Li₂Sr₂Sn₂Te₅ in P3̄m1, hydrogen at an interstitial site
functional: r2SCAN+rVV10, against HSE06's band edges
defect's donor level, below the conduction-band bottom: 0.76 eV
defect's acceptor level, above the valence-band top: 0.47 eV
defect's deepest level, from the nearer band edge: 0.47 eV
formation energy of interstitial H⁺ at the valence-band top: 1.19 eV

Ac₃GaO in Pm3̄m
functional: DFT-r2SCAN
calculated band gap: 0.00 eV